MS-B86bl gives SrMnRhAs2 in F222 a net spin moment of 0.00 μ_B/atom.